First-principles data

## (001) Ta₆W₅Al surface [Immm, #71], 6.8 Å slab
EAM (force field) results
surface energy per unit area: 2.33 J/m²

## ordered CoPtNi₂Si₀.₅Ge₁.₅ [I4mm, #107]
PBEsol results
formation energy per atom: -0.37 eV atom⁻¹

## ScI₃, Ti replacing Sc (Ti_Sc) in a sheet, substitution level 1/8
AM05 results
remark: doubtful: it includes the strain energy of another functional's geometry
substitution energy: 2.21 eV

## K₂NiCl₅ [I4mm, #107]
HSE06 results
magnetization M: 0.12 μ_B/atom

## Hf3Zr2C5 [I4/mmm], (110) surface, 4.6 Å film
r2SCAN+SOC results
remark: doubtful: it includes the strain energy of another functional's geometry
surface energy per unit area: 1.87 J/m²

## Y₂PTe [R3̄m, #166], neutral native Y interstitial (Yᵢ), 28-atom host supercell
LDA results
electronic density of states near the Fermi level (within about 0.4 eV): 0.427 states/eV per atom

## LiAlSe₂ [Pna2₁, #33], neutral Al monovacancy (V_Al), 32-atom host supercell
PBEsol results
net spin magnetization integrated over the cell: 1 μ_B
maximum local spin moment: 0.256 μ_B

## body-centered cubic V, substitutional Lu dopant (Lu_V), substitution level 1/32
optB88-vdW results
electronic density of states near the Fermi level (within about 0.4 eV): 1.606 states/eV per atom

## (100) Y₂ScIn₂ surface [P4/mbm, #127], 15.6 Å slab
LDA results
electronic density of states near the Fermi level (within about 0.2 eV): 1.225 states/eV per atom

## Ba₂AuS₂Br [R3̄m, #166]
HSE06 results
computed energy band gap: 3.48 eV

## Ti₅Cu [Cmmm, #65], Ni replacing Cu (Ni_Cu), substitution level 1/6
r2SCAN results
electronic density of states near the Fermi level (within about 0.4 eV): 1.356 states/eV per atom

## MgYRh [Pnma, #62], Al replacing Mg (Al_Mg), substitution level 1/8
r2SCAN+SOC results
remark: doubtful: it includes the strain energy of another functional's geometry
substitution energy: -0.84 eV

## (0001) hexagonal LaH₃O₃ surface, 5.7 Å slab
r2SCAN results
CBM depth below vacuum: 1.04 eV

## ZrTa₈Nb₂, film with its surfaces parallel to the (001) planes, film thickness ~7 Å, plane indexed on the ordered lattice, V replacing the outermost Ta atoms
r2SCAN results
electronic density of states near the Fermi level (within about 0.2 eV): 1.142 states/eV per atom

## C-type Lu₂Si₂O₇, Mn replacing Lu (Mn_Lu), substitution level 1/6
HSE06 results
lattice parameter a: 6.736 angstrom
unit-cell parameter b: 8.733 angstrom
cell length c: 4.711 angstrom
average distance from the dopant site to its 6 nearest neighbors: 2.062 angstrom
volumetric strain based on volume per atom: -2.821 %

## Au₂Sb [P6₃/mmc, #194], Si replacing Sb (Si_Sb), substitution level 1/8
PET-OMAD-S (machine-learned potential) results
substitution energy: 0.32 eV

## Mo₂C [Pnnm, #58]
LDA results
electronic density of states near the Fermi level (within about 0.2 eV): 0.573 states/eV per atom

## (100) MoRh₄Pt₄ surface [I4/mmm, #139], 4.1 Å slab
r2SCAN results
computed energy band gap: 0.00 eV

## (001) RbAuCdS₂ surface [Pcca, #54], 13.9 Å slab
r2SCAN results
CBM depth below vacuum: 2.98 eV

## (100) HfCoGe surface [Pnma, #62], 6.4 Å slab
HSE06 results
remark: doubtful: it includes the strain energy of another functional's geometry
surface energy per unit area: 2.24 J/m²

## (110) ordered Ge₀.₄Si₀.₆ surface [C2/c, #15], d_slab = 14.0 Å, hydrogen termination
LDA results
CBM depth below vacuum: 3.82 eV

## (110) Fe₂NiAs surface [I4̄, #82], 12.9 Å slab
PBEsol results
vacuum work function: 4.61 eV

## KYIn₂Cl₆ [R3, #146], Sr replacing Y (Sr_Y), substitution level 1/4
LDA results
remark: doubtful: it includes the strain energy of another functional's geometry
substitution energy: 1.38 eV

## BaNiSn [P2₁3, #198]
PET-OMat-S (machine-learned potential) results
atomic volume: 28.6 Å³ per atom